Simulation summary

formula  symmetry  system  functional  result  measured
Cu2Te  Cmcm, No. 63  -  vdW-DF3-opt1  calculated band gap 0.00 eV  Cu2Te (phase not stated): optical gap 1.04 eV (approximate value, optical)
Ca2CoGe4Ru3  P-4m2, No. 115  neutral antisite cobalt on the ruthenium sublattice (site 2 of 3), 30-atom cell  DFT-HSE06  density of states within about 0.4 eV of the Fermi level 0.381 states/eV per atom  -